DFT results

## Mn2AlB (Cmcm)
r²SCAN results
ΔE_f: -0.30 eV/atom